* amorphous indium gallium oxide with an atomic In:Ga ratio of 1:5, Ga atom (neighbours O at 1.86, 1.88 and 1.92 Å; H at 1.54 Å; nearest metal Ga at 3.16 Å; 1.54 Å from the defect) at an O vacancy holding one H (charge -1; as H on metal; the missing O was bonded to 1 In and 2 Ga; nearest metals Ga at 1.7 Å, In at 1.9 Å, Ga at 2.1 Å, Ga at 3.1 Å and Ga at 3.6 Å): r2SCAN (remark: not checked against measurements; a learned potential made the glass; metals trap two of the electrons, and in HSE06 such forms are almost never as stable as charge +1; without the cell's charged background, about 0.2 eV higher per unit of positive charge; with the core hole its sign may differ) initial-state Ga 1s core-level shift (CLS) from the mean Ga binding energy in the defect-free film -0.12 eV, initial-state ΔBE(Ga 1s) vs. the same atom without the defect -0.63 eV
* amorphous gallium zinc oxide with an atomic Ga:Zn ratio of 1:1, Ga atom (bonded to 4 O; 3.19 Å from the defect) at an O vacancy holding one H (charge +1; as H on metal; the missing O was bonded to 2 Ga and 1 Zn; nearest metals Ga at 1.8 Å, Zn at 2.1 Å, Ga at 2.8 Å, Zn at 2.9 Å and Ga at 3.2 Å): r2SCAN (remark: not checked against measurements; a learned potential made the glass; without the cell's charged background, about 0.2 eV higher per unit of positive charge; with the core hole its sign may differ) initial-state Ga 1s core-level shift (CLS) from the mean Ga binding energy in the defect-free film 0.08 eV, initial-state ΔBE(Ga 1s) vs. the same atom without the defect 0.10 eV
* In-Ga-Zn oxide (amorphous, 5:1:3 metal atomic ratio), Ga atom (bonded to 5 O; 3.73 Å from the defect) at an O vacancy holding two H (charge +2; as one H on metal and a hydroxyl; the missing O was bonded to 2 In and 2 Zn; nearest metals In at 1.9 Å, Zn at 2.1 Å, Zn at 2.2 Å, In at 2.6 Å and Zn at 3.7 Å): r2SCAN (remark: not checked against measurements; a learned potential made the glass; without the cell's charged background, about 0.2 eV higher per unit of positive charge; with the core hole its sign may differ) initial-state Ga 1s core-level shift (CLS) from the mean Ga binding energy in the defect-free film -0.11 eV, initial-state ΔBE(Ga 1s) vs. the same atom without the defect 0.15 eV
* amorphous Ga-Zn oxide (Ga:Zn = 1:5), Ga atom (bonded to 4 O; 3.10 Å from the defect) at interstitial H (charge +1; as a hydroxyl; nearest metals Zn at 2.4 Å, Zn at 2.6 Å, Zn at 3.1 Å, Ga at 3.1 Å and Zn at 3.1 Å): r2SCAN (remark: not checked against measurements; a learned potential made the glass; without the cell's charged background, about 0.2 eV higher per unit of positive charge; with the core hole its sign may differ) initial-state Ga 1s core-level shift (CLS) from the mean Ga binding energy in the defect-free film 0.07 eV, initial-state ΔBE(Ga 1s) vs. the same atom without the defect 0.15 eV
* In-Ga-Zn oxide (amorphous, 1:2:1 metal atomic ratio), Ga atom (with a share of the trapped electrons; neighbours O at 1.94, 2.01 and 2.07 Å; nearest metal Zn at 2.46 Å; 1.85 Å from the defect) at an O vacancy holding one H (charge -1; as H on metal; the missing O was bonded to 1 In, 1 Ga and 1 Zn; nearest metals Zn at 1.7 Å, Ga at 1.9 Å, In at 2.6 Å, Ga at 3.0 Å and Ga at 3.4 Å): r2SCAN (remark: not checked against measurements; a learned potential made the glass; it may ionize in a larger cell; metals trap two of the electrons, and in HSE06 such forms are almost never as stable as charge +1; without the cell's charged background, about 0.2 eV higher per unit of positive charge; with the core hole its sign may differ) initial-state Ga 1s core-level shift (CLS) from the mean Ga binding energy in the defect-free film -0.13 eV, initial-state ΔBE(Ga 1s) vs. the same atom without the defect -0.40 eV
* amorphous Ga-Zn oxide (Ga:Zn = 5:1), Ga atom (bonded to 5 O; 2.62 Å from the defect) at an O vacancy (charge +2; the missing O was bonded to 3 Ga; nearest metals Ga at 1.8 Å, Ga at 1.9 Å, Ga at 2.6 Å, Ga at 3.2 Å and Ga at 3.3 Å): r2SCAN (remark: not checked against measurements; a learned potential made the glass; includes a lasting rearrangement of the glass; without the cell's charged background, about 0.2 eV higher per unit of positive charge; with the core hole its sign may differ) initial-state Ga 1s core-level shift (CLS) from the mean Ga binding energy in the defect-free film 0.03 eV, initial-state ΔBE(Ga 1s) vs. the same atom without the defect 0.01 eV
* amorphous indium gallium oxide with an atomic In:Ga ratio of 2:1, Ga atom (bonded to 5 O; 3.53 Å from the defect) at an O vacancy (charge 0; the missing O was bonded to 2 In and 1 Ga; nearest metals In at 1.7 Å, Ga at 1.9 Å, In at 2.4 Å, In at 3.4 Å and In at 3.4 Å): r2SCAN (remark: not checked against measurements; a learned potential made the glass; it may ionize in a larger cell; with the core hole its sign may differ) initial-state Ga 1s core-level shift (CLS) from the mean Ga binding energy in the defect-free film 0.10 eV, initial-state ΔBE(Ga 1s) vs. the same atom without the defect 0.06 eV
* In-Ga-Zn oxide (amorphous, 2:3:1 metal atomic ratio), Ga atom (neighbours O at 1.85, 1.87 and 1.88 Å; H at 1.55 Å; nearest metal Ga at 2.95 Å; 1.55 Å from the defect) at an O vacancy holding two H (charge 0; as two H on metals; the missing O was bonded to 1 In, 2 Ga and 1 Zn; nearest metals Ga at 2.0 Å, Ga at 2.2 Å, In at 2.3 Å, Zn at 2.8 Å and Ga at 3.4 Å): r2SCAN (remark: not checked against measurements; a learned potential made the glass; with the core hole its sign may differ) initial-state Ga 1s core-level shift (CLS) from the mean Ga binding energy in the defect-free film -0.07 eV, initial-state ΔBE(Ga 1s) vs. the same atom without the defect 0.01 eV
* amorphous gallium zinc oxide with an atomic Ga:Zn ratio of 2:1, Ga atom (bonded to 4 O; 3.61 Å from the defect) at an O vacancy holding two H (charge +2; as one H on metal and a hydroxyl; the missing O was bonded to 2 Ga and 2 Zn; nearest metals Ga at 1.7 Å, Ga at 2.3 Å, Zn at 2.4 Å, Zn at 2.5 Å and Ga at 3.5 Å): r2SCAN (remark: not checked against measurements; a learned potential made the glass; without the cell's charged background, about 0.2 eV higher per unit of positive charge; with the core hole its sign may differ) initial-state Ga 1s core-level shift (CLS) from the mean Ga binding energy in the defect-free film 0.14 eV, initial-state ΔBE(Ga 1s) vs. the same atom without the defect 0.13 eV
* In-Ga-Zn oxide (amorphous, 1:4:1 metal atomic ratio), Ga atom (bonded to 4 O; 3.42 Å from the defect) at an O vacancy holding one H (charge -1; as H on metal; the missing O was bonded to 1 In, 2 Ga and 1 Zn; nearest metals Ga at 1.7 Å, Zn at 2.1 Å, In at 2.3 Å, Ga at 2.6 Å and Ga at 3.4 Å): r2SCAN (remark: not checked against measurements; a learned potential made the glass; metals trap two of the electrons, and in HSE06 such forms are almost never as stable as charge +1; includes a lasting rearrangement of the glass; without the cell's charged background, about 0.2 eV higher per unit of positive charge; with the core hole its sign may differ) initial-state Ga 1s core-level shift (CLS) from the mean Ga binding energy in the defect-free film -0.34 eV, initial-state ΔBE(Ga 1s) vs. the same atom without the defect 0.00 eV
* glassy Ga2O3, Ga atom (bonded to 5 O; to 4 O without the defect; 3.87 Å from the defect) at an O vacancy holding one H (charge +1; as H on metal; the missing O was bonded to 3 Ga; nearest metals Ga at 1.6 Å, Ga at 2.8 Å, Ga at 3.0 Å, Ga at 3.1 Å and Ga at 3.3 Å): r2SCAN (remark: not checked against measurements; a learned potential made the glass; without the cell's charged background, about 0.2 eV higher per unit of positive charge; with the core hole its sign may differ) initial-state Ga 1s core-level shift (CLS) from the mean Ga binding energy in the defect-free film -0.24 eV, initial-state ΔBE(Ga 1s) vs. the same atom without the defect -0.19 eV
* amorphous indium gallium oxide with an atomic In:Ga ratio of 1:2, Ga atom (bonded to 5 O; 3.61 Å from the defect) at an O vacancy holding two H (charge 0; as two H on metals; the missing O was bonded to 2 In and 1 Ga; nearest metals Ga at 1.9 Å, Ga at 2.7 Å, In at 2.9 Å, Ga at 3.2 Å and In at 3.3 Å): r2SCAN (remark: not checked against measurements; a learned potential made the glass; with the core hole its sign may differ) initial-state Ga 1s core-level shift (CLS) from the mean Ga binding energy in the defect-free film -0.23 eV, initial-state ΔBE(Ga 1s) vs. the same atom without the defect 0.22 eV
* amorphous gallium zinc oxide with an atomic Ga:Zn ratio of 1:2, Ga atom (bonded to 4 O; 3.58 Å from the defect) at interstitial H (charge -1; as H on metal; nearest metals Zn at 1.6 Å, Zn at 1.7 Å, Ga at 2.7 Å, Zn at 3.0 Å and Ga at 3.5 Å): r2SCAN (remark: not checked against measurements; a learned potential made the glass; usually not the lowest form at this charge; includes a lasting rearrangement of the glass; without the cell's charged background, about 0.2 eV higher per unit of positive charge; with the core hole its sign may differ) initial-state Ga 1s core-level shift (CLS) from the mean Ga binding energy in the defect-free film 0.28 eV, initial-state ΔBE(Ga 1s) vs. the same atom without the defect 0.04 eV